## MgLaAg₂Cu₂ (P3̄m1), with the lattice vectors of MgLaAg₂Zn₂
DFT-r2SCAN results
remark: without LO-TO splitting
ω_max(Γ): 197 cm⁻¹